fluorinated (-111) facet of m-HfO2 carrying 18.3 F per square nanometre, reaction Hf* + 4 F* + 4 NH3(g) → Hf vacancy + Hf(NH2)4(g) + 4 HF(g) at a top Hf atom (originally bonded to already come out onto the surface, 6.3 Å from its site, and has 6 F), restructured surface, 1.31 nm² supercell
functional: ωB97M-V//r2SCAN+rVV10
remark: r2SCAN+rVV10 missed its lab check on which materials etch; the surface has many rebuilt forms, and lower ones may exist; the surface is metastable, as it has a lower form
net reaction energy per atom removed: 7.78 eV

α-AlF3(01-12) with a single AlF3 ad-unit, reaction Al* + 3 F* + NMe3(g) → AlF3(NMe3)(g) at the added Al atom (originally bonded to 5 F), lateral cell area of 1.92 nm²
functional: r2SCAN+rVV10
remark: not checked against measurements
net reaction energy per atom removed: 1.39 eV

(100) HfF4 surface, reaction Hf* + 4 F* + 3 SiH4(g) → Hf vacancy + HfH3F(g) + 3 SiH3F(g) at a top Hf atom (originally bonded to 6 F), lateral cell area of 1.52 nm²
functional: HSE06-D3(BJ)//r2SCAN+rVV10
remark: r2SCAN+rVV10 missed its lab check on which materials etch
net reaction energy per atom removed: 6.62 eV

fluorinated α-Al2O3 (0001) surface with an F coverage of 15.3 nm⁻², reaction Al* + 3 F* + 2 Hacnac(g) → Al vacancy + AlF(acnac)2(g) + 2 HF(g) (acnac = 4-iminopent-2-en-2-olate) at a top Al atom (originally bonded to 3 O and 3 F), lateral cell area of 1.37 nm²
functional: HSE06-D3(BJ)//r2SCAN+rVV10
remark: r2SCAN+rVV10 missed its lab check on which materials etch
net reaction energy per atom removed: 3.70 eV